Ba4V2Se5S3 (P1)
functional: DFT (PBEsol)
average volume per atom: 27.9 Å3/atom

Ni$_6$AgCu (#2)
functional: EAM (force field)
average volume per atom: 12.0 Å3/atom

RuCoNi3Ag3 (P1)
functional: DFT (PBEsol)
average volume per atom: 13.2 Å3/atom

GaAlS$_2$Se (#8)
functional: DFT (r2SCAN)
average volume per atom: 23.1 Å3/atom

BiSb$_3$Se$_4$Cl$_4$ (#8)
functional: HSE06+D3(BJ)
average volume per atom: 27.8 Å3/atom

Na$_8$Mo$_2$N$_4$S$_3$O (#1)
functional: DFT (PBEsol)
average volume per atom: 18.9 Å3/atom

LaFe$_2$AsN (#63)
functional: MACE-MPA-0 (machine-learned potential)
average volume per atom: 14.5 Å3/atom

Mg$_4$In$_4$Sn (#139)
functional: DFT (r2SCAN)
average volume per atom: 23.5 Å3/atom

ordered AgTe$_{0.5}$S$_{0.5}$ (#36)
functional: DFT (r2SCAN)
average volume per atom: 24.9 Å3/atom

BaPtIn$_2$ (#63)
functional: PET-OMat-S (machine-learned potential)
average volume per atom: 27.8 Å3/atom

KNaCu$_2$S$_2$ (#44)
functional: hybrid DFT (HSE06)
average volume per atom: 20.3 Å3/atom

ordered AlP$_{0.5}$As$_{0.5}$ (#11)
functional: DFT (r2SCAN)
average volume per atom: 22.5 Å3/atom

O1-nickel dioxide
functional: BEEF-vdW
average volume per atom: 10.9 Å3/atom

Pb$_3$SnSe$_3$Te (#99)
functional: PET-OMat-S (machine-learned potential)
average volume per atom: 31.1 Å3/atom

Ru$_2$Sn$_3$Pb (#42)
functional: DFT (PBEsol)
average volume per atom: 19.7 Å3/atom

Fe$_4$Pt$_3$Co (#2)
functional: EAM (force field)
average volume per atom: 12.4 Å3/atom